{"formula": "OH-terminated α-cristobalite SiO2(101) with 4.9 OH nm⁻² as single silanols", "case": "reaction O-BCl2* + H2 → O-BHCl* + HCl (co-reactant's ligand exchange; following O-H* + BCl3 → O-BCl2* + HCl; the grafted B is bonded to one O of the surface), 1.63 nm² surface cell", "xc": "RPBE//r²SCAN+rVV10", "remark": "not checked against measurements", "energy change on reactant adsorption (adsorbed minus separated) [eV]": 0.05, "energy of reaction ΔEr (reactants and products both separated) [eV]": 0.45, "reaction energy from isolated reactants to adsorbed products (before desorption) [eV]": 0.32, "energy cost of releasing the product molecule from the surface into the gas phase [eV]": 0.13}
{"formula": "bare Si(100), with buckled dimers (p(2×2))", "case": "reaction Zr(NEtMe)4 → Zr(NEtMe)3* + NEtMe* (dissociative adsorption), 1.18 nm² cell", "xc": "HSE06-D3(BJ)//r²SCAN+rVV10", "remark": "not checked against measurements", "energy change on reactant adsorption (adsorbed minus separated) [eV]": -4.44, "energy change on forming the product from the separated reactants [eV]": -3.37, "E_product − E_separated reactants at the lowest-energy site found [eV]": -5.52}